DFT results

Calculations on Ca12GeHf5O24(03-1) surface in P-1 with r2SCAN yield a surface energy σ of 1.16 J m⁻². Calculations on Sr3SnS in Pnma with r2SCAN+rVV10 yield a net magnetization of 0.00 μB/atom.